DFT results

compound  symmetry  method  remark  excess enthalpy over a mechanical mixture of P213 RhBiS and P213 RhPS [meV atom⁻¹]
Rh₂BiPS₂  P2₁  WC  doubtful: it includes the strain energy of another functional's geometry  104.8